HSE06 run on As2TeSe2 [C2/m], V_Te center (remark: further charges may be stable; From another starting structure this defect rearranged the whole cell, so a lower form exists, its energies are upper limits, and its levels may be wrong. But that is only a suspicion, since that run was in the first supercell, whose crystal had moved, and may have been on another site) finished: (+2/0) defect level above the top of the valence band = 0.50 eV, (+2/0) defect level below the bottom of the conduction band = 0.50 eV
r2SCAN run on CaN [C2/m], at 600 K finished: median relaxation time τ of the heat carriers = 2.0 ps